## ZrPd2Zn3 [P4mm]
r²SCAN results
near-Fermi-level density of states (DOS, window half-width ≈ 0.4 eV): 0.556 states/eV per atom
highest phonon frequency at q = 0 for the cell used in the calculation: 205.6 cm⁻¹

## Ga1 V1 [Cmcm, orthorhombic], +1.5% isotropic strain within the (001) plane
HSE results
lowest zone-centre optic mode frequency (negative when imaginary): -105.4 cm⁻¹